First-principles data

r²SCAN predicts that Pb$_{3}$Zn$_{5}$S$_{8}$ in P3m1 (in the Pb$_{3}$Cd$_{5}$S$_{8}$ lattice) has a mean distance to the nearest neighbour of 2.569 Å and a mean distance from the Zn site to its 4 nearest neighbours of 2.494 Å.